Formula	Space group	System	Functional	Remark	Result
monoclinic CrF5	C2/c, No. 15	fluorine-site chlorine (site 2 of 3), sublattice concentration 1/30	LDA+U	doubtful: the cells may be in different spin or electronic states, so their differences needn't come from the stated change	maximum site-projected spin moment 1.170 Bohr magnetons
hexagonal MgIrP	P-62m, No. 189	-	optPBE-vdW	-	ΔH_f -0.6 eV atom⁻¹
tetragonal La2InSi2	P4/mbm, No. 127	neutral missing silicon atom, 30-atom supercell	DFT (r2SCAN)	-	average nearest-neighbor outward relaxation at the defect site 0.058 Å; maximum host-atom displacement 0.069 Å
cubic TiPdNiAl	F-43m, No. 216	neutral missing nickel atom, supercell size: 32 atoms, reference: pure elements	mBEEF	-	defect formation enthalpy ΔH_f 1.3 eV
Rb2InBiBr6	R3	-	DFT (PBEsol)	-	V/N 39 Å³ per atom
hexagonal La3IrNi2Zn3	P-62m, No. 189	(10-10) surface plane, 18.5 Å thick film	hybrid DFT (HSE06)	-	WF 2.6 eV
tetragonal VRu3Si2	P4/mmm, No. 123	neutral missing ruthenium atom (14-fold site), 24-atom supercell	DFT (PBEsol)	-	density of states within about 0.4 eV of the Fermi energy 0.568 states/eV per atom; total magnetic moment per cell 0.000 Bohr magnetons; maximum site-projected spin moment 0.000 Bohr magnetons
tetragonal Co3Pt4Ni	I4/mmm, No. 139	-	MACE-MPA-0 (machine-learned potential)	-	V/N 14 Å³ per atom
monoclinic La2Ni2O5	C2/c, No. 15	-	hybrid DFT (HSE06)	-	V/N 13 Å³ per atom
monoclinic Sc3Pt2Zn9	C2/m, No. 12	neutral missing zinc atom (8-fold site), supercell size: 28 atoms, reference: pure elements	PET-MAD-S 1.6 (machine-learned potential)	-	defect formation enthalpy ΔH_f 0.9 eV
orthorhombic RbBeCl3	Cmc21, No. 36	neutral fluorine in an interstitial position, 30-atom supercell	PBEsol+D3(BJ)	-	total magnetic moment per cell 0.999 Bohr magnetons; maximum site-projected spin moment 0.227 Bohr magnetons
monoclinic GeSi7C7Sn	Cm, No. 8	neutral antisite germanium on the silicon sublattice (site 5 of 7), 48-atom supercell	SG4	-	density of states within about 0.4 eV of the Fermi energy 0.078 states/eV per atom